According to PET-MAD-S 1.6 (machine-learned potential), a neutral C vacancy (next to 5 Hf and 1 Zr) in Hf3ZrC4 (P4/mmm) (32-atom cell, from the pure elements) has an E_form of 1.4 eV.
At the rVV10 level, a neutral Br vacancy (site 2 of 3) in Zr2IBr5 (Amm2) (32-atom cell, from the pure elements) shows an E_form of 3.9 eV.
At the r²SCAN level, the neutral Ba vacancy (VBa) in Ba3 Ir1 Na1 O6 (R3̄c, #167) (relative to the pure elements, supercell of 44 atoms) (remark: doubtful: two programs disagree under PBEsol) shows an E_form of 5.5 eV.
At the SevenNet-l3i5 (machine-learned potential) level, the neutral Pt vacancy (VPt) in Ca2 Pt3 Rh1 (R3̄m, #166) (relative to the pure elements, supercell of 24 atoms) shows an E_form of 2.2 eV.
At the HSE06+D3(BJ) level, neutral antisite Se on the Sn sublattice (SeSn) (site 1 of 4) in S2 Se8 Sn4 Zr1 (P3m1, #156) (relative to the pure elements, supercell of 45 atoms) (remark: doubtful: it includes the strain energy of another functional's geometry) shows an E_form of 2.4 eV.
At the LDA level, a neutral Cu interstitial defect (Cuᵢ) in Cd2 Mg2 Te5 Zn1 (Cm, #8) (relative to the pure elements, supercell of 40 atoms) (remark: doubtful: it includes the strain energy of another functional's geometry) shows an E_form of 1.7 eV.
At the rMS-RPBEl level, neutral antisite Ti on the Si sublattice (TiSi) in Ru1 Si1 Ti1 (Pnma, #62) (relative to the pure elements, supercell of 24 atoms) (remark: doubtful: it includes the strain energy of another functional's geometry) shows an E_form of 2.2 eV.
According to r2SCAN+rVV10, a neutral Al-on-Ni antisite in TiRuNiAl (F-43m) (32-atom cell, from the pure elements) has an E_form of 0.6 eV.
At the optB88-vdW level, a neutral Ni vacancy (next to 9 Ni and 2 P) in LaNi8P2 (C2/m) (33-atom cell, from the pure elements) (remark: doubtful: it includes the strain energy of another functional's geometry) shows an E_form of 1.1 eV.
According to r²SCAN, the neutral Cu vacancy (VCu) (site 4 of 4) in Cu5 Ni1 Pt2 (Pmmm, #47) (relative to the pure elements, supercell of 32 atoms) has an E_form of 1.3 eV.
According to WC, a neutral Li interstitial defect (Liᵢ) in C2 Si1 Zr1 (P3m1, #156) (relative to the pure elements, supercell of 36 atoms) (remark: doubtful: it includes the strain energy of another functional's geometry) has an E_form of 0.5 eV.
According to r²SCAN, the neutral Ni vacancy (VNi) in double perovskite Sc₂MnNiO₆ (relative to the pure elements, supercell of 40 atoms) (remark: not the ground state) has an E_form of 3.6 eV.
According to HSE06, the neutral Mg vacancy (VMg) (site 3 of 3) in Cu2 La1 Mg6 (P4/mmm, #123) (relative to the pure elements, supercell of 72 atoms) (remark: doubtful: it includes the strain energy of another functional's geometry) has an E_form of 1.1 eV.
According to PBEsol, a neutral N vacancy (site 5 of 5) in Zr5V2C2N5 (P1) (28-atom cell, from the pure elements) (remark: doubtful: the cells may differ in a second way, such as a distortion that only some of them made, so their differences needn't come from the stated change) has an E_form of 3.6 eV.
At the PBEsol level, a neutral H interstitial in RaGa2SiSe6 (P1) (30-atom cell, from the pure elements) shows an E_form of 2.0 eV.
According to HSE06, the neutral Ga vacancy (VGa) (4-fold site) in Ba6 Ga5 O1 (R3̄c, #167) (relative to the pure elements, supercell of 24 atoms) (remark: doubtful: it includes the strain energy of another functional's geometry) has an E_form of 1.9 eV.